Computed values

α-As2Te3 (C2/m), Pt substituting for As (6-fold site), 1 in 12 | LAK | computed maximum gap around the Fermi energy 0.569 eV | computed E_gap (HOMO-LUMO) 0.000 eV [observed: undoped As2Te3 (C2/m): band gap = 1.0 eV (298 K)]